DFT results

When an In atom (bonded to 5 O and 1 H; to 6 O without the defect; 1.95 Å from the defect) at an O vacancy holding one H (charge +1; as H on metal; the missing O was bonded to 3 In and 1 Ga; nearest metals In at 1.9 Å, In at 2.1 Å, Ga at 2.4 Å, In at 2.4 Å and Ga at 3.3 Å) in amorphous InGaZnO4 is calculated with r2SCAN (remark: such values missed their lab check, which had only other elements; a learned potential made the glass; includes a lasting rearrangement of the glass), the quadrupole coupling C_Q of ¹¹⁵In is 227 MHz and the field-gradient asymmetry η is 0.30.